First-principles data

formula	space group	functional	remark	potential of zero charge in r2SCAN [V]	double layer's capacitance in r2SCAN [μF/cm²]
AuPd	R-3m	r2SCAN	on (01−12)	0.68	13.8